formula & system & theory & remark & result \\
\hline
Si-Si bond scission of SiF3-SiF3 by water in aqueous solution (silicon cluster model) & extra explicit H2O: 3, medium: pure water, mechanism: associative & r2SCAN-D4/SMD//B3LYP-D4 & this method missed its lab check & ΔG(INT3) vs. separated reactants (bond broken, new group on the center, 25 °C) 17.8 kJ/mol; Gibbs free energy of the product complex relative to the separated reactants at 25 °C -127.3 kJ/mol \\
the aqueous cleavage of the Si-Si bond of SiHF2-SiH3 (a cluster model of silicon) by HF2⁻ with NH4⁺ & 3 further explicit waters, etchant at 1 mol/L, its parts already together, associative path & LC-ωPBE-D3(BJ)/SMD//B3LYP-D4 & this method missed its lab check & ΔG(INT3) vs. separated reactants (bond broken, new group on the center, 25 °C) 56.9 kJ/mol; Gibbs free energy of the product complex relative to the separated reactants at 25 °C -125.6 kJ/mol \\
Si-N bond breaking at Si(NH2)2-NH of the Si(NH2)2NH(SiH2NH)3 ring, a model cluster for silicon nitride, by HF in the presence of H3O⁺ in water & 3 additional explicit water molecules, 1 M preassociated etchant, associative pathway & PBE0-D3(BJ)/SMD//B3LYP-D4 & this method missed its lab check & Int3 adduct free energy vs. free reactants (25 °C) -78.4 kJ/mol; Gibbs free energy of TS4 (Si–F bond formation) relative to the separated reactants at 25 °C -34.8 kJ/mol; G_rel of the 4th intermediate (adduct, 25 °C, separated reactants as reference) -117.5 kJ/mol; ΔG(TS5, Si-N breaking) at 25 °C relative to separated reactants -75.3 kJ/mol; Gibbs free energy of the product complex relative to the separated reactants at 25 °C -136.2 kJ/mol \\
Si–N bond cleavage by F⁻ in the silicon nitride cluster model SiF3-NHSi(NH2)3 in aqueous solution & 3 added explicit waters, c(etchant) = 1 mol/L, along the associative path & PBE0-D3(BJ)/SMD//B3LYP-D4 & this method missed its lab check & Int3 adduct free energy vs. free reactants (25 °C) 7.1 kJ/mol; ΔG‡ of TS4 (H transfer) measured from the separated reactants at 25 °C 15.6 kJ/mol; G_rel of the 4th intermediate (adduct, 25 °C, separated reactants as reference) -43.4 kJ/mol; ΔG(TS5, Si-N breaking) at 25 °C relative to separated reactants -18.6 kJ/mol; Gibbs free energy of the product complex relative to the separated reactants at 25 °C -47.2 kJ/mol \\